Computed values

CuAl2 in I4/mcm, #140, He at a vacancy trap on the Cu sublattice, He adjacent to 10 Al and 3 Cu, one Al_Cu antisite formed by Al vacating its own site
functional: r2SCAN+rVV10 on rescaled r2SCAN geometries
remark: not checked against measurements
binding energy of interstitial He to the vacancy (positive if they attract, without zero-point energy): 0.58 eV
binding energy of interstitial He to the vacancy (positive if they attract, with zero-point energy from r2SCAN): 0.59 eV

TaN in P-6m2, #187, He at a vacancy trap on the Ta sublattice, He coordination: 6 N + 8 Ta
functional: RPBE on rescaled r2SCAN geometries
remark: not checked against measurements
binding energy of interstitial He to the vacancy (positive if they attract, without zero-point energy): 3.91 eV
binding energy of interstitial He to the vacancy (positive if they attract, with zero-point energy from r2SCAN): 3.98 eV

TiSi2 in Fddd, #70, He at a vacancy trap on the Ti sublattice, He coordination: 10 Si + 4 Ti
functional: r2SCAN meta-GGA
remark: not checked against measurements
binding energy of interstitial He to the vacancy (positive if they attract, without zero-point energy): 2.72 eV
binding energy of interstitial He to the vacancy (positive if they attract, with zero-point energy): 2.73 eV